First-principles data

## BaGeBi2 (I-42d)
r2SCAN+rVV10 results
volumetric mass density: 7.28 g cm⁻³
formation energy ΔEcp relative to the most competing phases: 228 meV per atom
crystal binding energy relative to isolated atoms: 3.23 eV/atom
Fermi-level density of states: 0.20 per eV per atom

## TcFe2LiO6 (P1, #1)
r2SCAN+U results
E_f: -1.76 eV/atom

## Fe6O11H4 (C2)
r2SCAN+U+rVV10 results
volume per atom: 8.9 A^3/atom

## NiMoO3 (P21/m)
r2SCAN+U results
volume per atom: 11.2 A^3/atom

## RuMg (P1, #1)
r²SCAN results
volumetric mass density: 6.53 g cm⁻³
formation energy ΔEcp relative to the most competing phases: 51 meV per atom
crystal binding energy relative to isolated atoms: 4.07 eV/atom
Fermi-level density of states: 0.47 per eV per atom

## Pb2Sb2Te3 (R-3m, #166), (11-23) facet
r2SCAN+rVV10 results
remark: perhaps lowered by a distortion
surface energy γ: 0.28 J/m^2

## Nb2TiMg (P6_3/mmc, #194)
r²SCAN results
volumetric mass density: 5.75 g cm⁻³
formation energy ΔEcp relative to the most competing phases: 240 meV per atom
crystal binding energy relative to isolated atoms: 4.57 eV/atom
Fermi-level density of states: 1.09 per eV per atom

## BaAcGe3 (Fmmm)
HSE06 results
calculated band gap Eg: 0.00 eV

## TaAg2SbO6 (P2_1/c, #14)
r2SCAN+rVV10 results
volumetric mass density: 8.60 g cm⁻³
formation energy ΔEcp relative to the most competing phases: 25 meV per atom
crystal binding energy relative to isolated atoms: 5.17 eV/atom

## Mn3Na2SiO6 (P-31m, #162)
r2SCAN+U results
volume per atom: 11.0 A^3/atom

## Cr3NiO6 (C2/m, #12)
r2SCAN+U results
volumetric mass density: 4.94 g cm⁻³
formation energy ΔEcp relative to the most competing phases: 107 meV per atom
Fermi-level density of states: 0.27 per eV per atom

## tetragonal V2O5P
a test of r2SCAN+U's magnetic order (no splitting calculated) results
remark: not an altermagnet
HSE06-calculated average altermagnetic (AM) splitting of opposite-spin bands: 0.000 eV

## HfSn3O5 (I4mm)
r2SCAN+rVV10 results
volume per atom: 15.7 A^3/atom

## Ni4Co5MgY2 (Cm, #8)
r²SCAN results
maximum magnetic moment on an individual atom: 1.84 μB
saturation magnetisation μ_0M_s: 0.60 T
magnitude of the spin polarization at the Fermi level: 54 %
energetic preference for ferromagnetism over the lowest-lying alternative ordering: 7 meV per magnetic atom

## LaTlO3 (Pnma, #62)
QSGW results
minimum vertical gap Eg,dir in qsGW: 2.84 eV

## Fe7O11 (C2/c)
r2SCAN+U results
maximum magnetic moment on an individual atom: 3.88 μB
saturation magnetisation μ_0M_s: 0.00 T
energetic preference for ferromagnetism over the lowest-lying alternative ordering: -207 meV per magnetic atom

## As2O3F4 (C2/c, #15)
r²SCAN results
net spin moment: 0.00 μ_B/atom

## OsFe3O7 (P-1, #2)
r2SCAN+U results
maximum magnetic moment on an individual atom: 3.87 μB
saturation magnetisation μ_0M_s: 0.20 T

## AgSbTeSe (P3m1, #156)
r2SCAN+rVV10, harmonic results
softest optical mode frequency at the Γ point (r2SCAN, negative for an unstable mode): 62 cm⁻¹
maximum Γ-point phonon frequency ω_max (r²SCAN, no non-analytic term correction): 190 cm⁻¹
r2SCAN frequency of the softest cell-doubling mode (imaginary shown as negative): -8 cm⁻¹
largest imaginary phonon frequency (r2SCAN, given as negative, 0 if none): -8 cm⁻¹
maximum phonon frequency (r2SCAN): 198 cm⁻¹

## InBa2F7 (P2_1/c, #14)
PET-MAD, harmonic, on a structure that the potential relaxed and DFT didn't results
MLIP-predicted lowest ω_opt(Γ) (< 0 if imaginary): 52 cm⁻¹
highest zone-centre mode wavenumber from an ML force field neglecting LO/TO splitting: 452 cm⁻¹
lowest cell-doubling zone-boundary phonon frequency (MLIP, imaginary modes shown as negative): 30 cm⁻¹
most negative phonon frequency (MLIP, 0 if no imaginary modes): 0 cm⁻¹
highest phonon frequency from a machine-learned interatomic potential: 467 cm⁻¹
mean phonon frequency ⟨ω⟩ (MLIP): 220 cm⁻¹

## VSr3O6 (Cmc2_1, #36), (131) facet
r²SCAN results
remark: may be polar
surface energy γ: 0.64 J/m^2

## TaCoSr3O7 (I4mm, #107)
r2SCAN+U results
bulk modulus B0: 134 GPa

## La2Sr3Sb4 (P4_12_12, #92)
HSE06 results
E_f: -1.32 eV/atom

## CrNi3 (I4/mmm), double counting: fixed, bands: r2scan, kelvin: 600
r2SCAN+DMFT at 600 K with a fixed double counting, paramagnetic results
paramagnetic DMFT band gap: 0.0 eV
maximum persistent local magnetic moment along one axis in the paramagnetic state (DMFT): 1.50 μB
largest unscreened (instantaneous) local moment along one axis within DMFT: 2.52 μB